Calculated properties

[rev-vdW-DF2] the transition state for diffusion of C into the Ti(0001) surface, 1.9 C atoms/nm², between its most stable site on the surface and that up to 2.15 Å deep (remark: magnetic, but relaxed without spin): largest displacement of a host atom = 0.72 Å, strain energy of the host lattice = 0.83 eV